DFT results

Crystal & Space group & System & Method & Lowest optical phonon frequency at Γ (imaginary shown as negative) [cm^-1] \\
\hline
CdHg$_{2}$Zn$_{2}$Se$_{5}$ & No. 160 & biaxially strained by +2.4% in the (0001) plane & r2SCAN & 18.31 \\
Hf$_{2}$PtS$_{5}$Se & No. 156 & +2% [1$\bar{1}$00] uniaxial strain & HSE06+D3(BJ) & 26.69 \\
L21 Co$_{2}$MnGa & - & biaxially strained by -2% in the (111) plane & r2SCAN & 233.0 \\
SiSSe & C2/m & at 1 GPa & HSE06+D3 & 64.20 \\